r2SCAN+rVV10 gives CuGaSe2(110) [I-42d]/GaAs(110) [F-43m] a valence band offset E_v(CuGaSe2) − E_v(GaAs) of 0.09 eV.